Computed values

Crystal & Method & Remark & Result \\
\hline
film of trigonal SrZn$_{2}$P$_{2}$(0001) on InSe(0001) (P$\bar{6}$m2) & r2SCAN+rVV10 & - & interfacial work of separation 0.461 J/m²; shortest distance across the interface 2.73 Å; interfacial dipole shift 0.450 eV \\
film of orthorhombic Cs$_{2}$P$_{3}$(001) on cubic RbAu(110) & r2SCAN+rVV10 & - & interfacial work of separation 0.230 J/m²; shortest distance across the interface 3.44 Å; interfacial dipole shift -1.16 eV \\
Fm-3m Ir2P(100) on Pnnm In4Se3(100) & r2SCAN+rVV10 & this method failed a lab check: work of separation & interfacial work of separation 2.74 J/m² \\
Fm-3m HoAs(100) on Fm-3m Pd(100) & r2SCAN+rVV10 & - & interfacial work of separation 2.82 J/m²; shortest distance across the interface 2.38 Å; contact potential V$_{c}$ -1.12 eV \\
film of rhombohedral Bi(01$\bar{1}$2) on orthorhombic BaSiN$_{2}$(010) & r2SCAN+rVV10 & this method failed a lab check: work of separation & interfacial work of separation 0.499 J/m² \\
Pnma CaSnO3(010) on I4/mmm Sr2ZnN2(001) & r2SCAN+rVV10 & - & interfacial work of separation 2.80 J/m²; shortest distance across the interface 2.22 Å; interfacial dipole shift 3.38 eV \\
P63/mmc Zr2InN(0001) on Fm-3m Au(100), fit 4 & r2SCAN+rVV10 & - & interfacial work of separation 4.44 J/m²; shortest distance across the interface 2.73 Å; contact potential V$_{c}$ -0.539 eV \\
Cmcm Sr3Sn2O7(100) on I4mm BaSrTi2O6(110) [perovskite (100)] & r2SCAN+rVV10 & - & interfacial work of separation 3.00 J/m²; shortest distance across the interface 1.94 Å; interfacial dipole shift -2.70 eV \\
R-3m NaHF2(01-12) on C2/c BiVO4(010) & r2SCAN+rVV10 & - & interfacial work of separation 0.486 J/m²; shortest distance across the interface 2.35 Å; interfacial dipole shift -1.25 eV \\
film of Cu3Au-type NbIr$_{3}$(111) on cubic TaIr$_{3}$(111) & r2SCAN+rVV10 & - & interfacial work of separation 6.57 J/m²; shortest distance across the interface 2.72 Å; contact potential V$_{c}$ -0.0789 eV \\
film of face-centered cubic Au(111) on antifluorite Na$_{2}$O(111), coincidence cell 2 & r2SCAN+rVV10 & this method failed a lab check: work of separation & interfacial work of separation 0.668 J/m² \\
film of B1 TbTe(100) on rhombohedral InGaZnO$_{4}$(11$\bar{2}$0) & r2SCAN+rVV10 & this method failed a lab check: work of separation & interfacial work of separation 1.83 J/m² \\
film of hexagonal C(0001) on face-centered cubic Pt(111) & r2SCAN+rVV10 & - & interfacial work of separation 0.599 J/m²; shortest distance across the interface 3.28 Å; contact potential V$_{c}$ -1.57 eV \\
film of hexagonal AlB$_{2}$(0001) on hexagonal close-packed Os(0001), coincidence cell 2 & r2SCAN+rVV10 & - & interfacial work of separation 4.85 J/m²; shortest distance across the interface 2.46 Å; contact potential V$_{c}$ -1.09 eV \\
Fe(110) on TaN-terminated ε-TaN-structured TaN(11$\bar{2}$1) & r2SCAN+rVV10 & - & interfacial work of separation 3.51 J/m²; interfacial work of adhesion (bounded above by 2γ of the metal) 3.51 J/m²; wetting angle 76.3 deg; interface distance d$_{int}$ 1.99 Å \\
Pm-3m TmMg(100) on Fm-3m Ag(100) & r2SCAN+rVV10 & - & interfacial work of separation 2.36 J/m²; shortest distance across the interface 2.70 Å; contact potential V$_{c}$ -1.20 eV \\